First-principles data

Compound	Space group	Case	Theory	Remark	Change in volume [%]
Y₂CuO₄	No. 139	external pressure of 4 GPa	GGA-PBEsol	-	-2.410
TaMoCo₆	No. 123	external pressure of 7.5 GPa	GGA-PBEsol	-	-2.471
ScCu₃Se₃	No. 148	external pressure of 10 GPa	r²SCAN	-	-10.44
FeCo6Pt7	P4/mmm	at 5 GPa	GGA-PBE	-	-2.165
MgZnSnGeO₆	No. 146	external pressure of 2 GPa	GGA-PBEsol	-	-1.231
YLuAl₂O₆	No. 121	external pressure of 20 GPa	GGA-PBE	-	-8.156
Ga3Al	I4/mmm	at 8 GPa	GGA-PBE	-	-10.36
Li₂IrFeO₄	No. 166	external pressure of 6 GPa	GGA-PBE	doubtful: the run may have ended in a false, metastable or unconverged electronic or spin state	-4.232
Ti5Te4	I4/m	at 8 GPa	GGA-PBE	-	-8.812
SiGeN₂F₂	No. 65	external pressure of 6 GPa	PBE+D3(BJ)	-	-5.398
hexagonal ZnTe	No. 186	external pressure of 2 GPa	GGA-PBEsol	-	-3.487
1T-TiSe₂	No. 164	external pressure of 4 GPa	PBE+D3(BJ)	-	-6.862
Nb₄Pd₃P₈	No. 115	external pressure of 3 GPa	GGA-PBE	-	-1.789
Zn₈S₇Se	No. 156	external pressure of 15 GPa	GGA-PBEsol	-	-13.26
hexagonal close-packed Zn	-	external pressure of 6 GPa	GGA-PBEsol	-	-5.613
AlBN₂	No. 187	external pressure of 2 GPa	PBE+D3(BJ)	-	-6.247
HfMoS₅	No. 107	external pressure of 2 GPa	GGA-PBE	-	-3.906
PbSi₅C₅Sn	No. 156	external pressure of 4 GPa	rev-vdW-DF2	-	-4.455
HgAlO₂	No. 166	external pressure of 8 GPa	GGA-PBEsol	-	-5.109
Li₂Sn₂C₃	No. 160	external pressure of 6 GPa	GGA-PBEsol	-	-5.598
PbMgS2	R3m	at 1.5 GPa	rev-vdW-DF2	-	-3.456
Ge₂ZrSnO₆	No. 160	external pressure of 6 GPa	GGA-PBEsol	-	-4.893
Ruddlesden-Popper Ba2PbO4	I4/mmm	at 5 GPa	GGA-PBE	-	-5.104
SnGe5	P3m1	at 1.5 GPa	GGA-PBE	-	-2.587
Al₆PAs₃Sb₂	No. 156	external pressure of 6 GPa	GGA-PBE	-	-7.901
SnSi₄CGe₄	No. 160	external pressure of 1 GPa	GGA-PBEsol	-	-1.219
Sc₂LaAlO₆	No. 146	external pressure of 12 GPa	GGA-PBE	-	-6.572
AgCoO2	P4/mmm	at 16 GPa	GGA-PBE	not the ground state	-9.715
PrBi₂O₄I	No. 123	external pressure of 8 GPa	GGA-PBEsol	-	-9.468
bismoclite (BiOCl)	-	external pressure of 4 GPa	PBE+D3(BJ)	-	-5.704
H₄ScNF₄	No. 140	external pressure of 4 GPa	r²SCAN+D3(BJ)	-	-7.198
beta-Sn	I41/amd	at 1 GPa	GGA-PBEsol	-	-1.702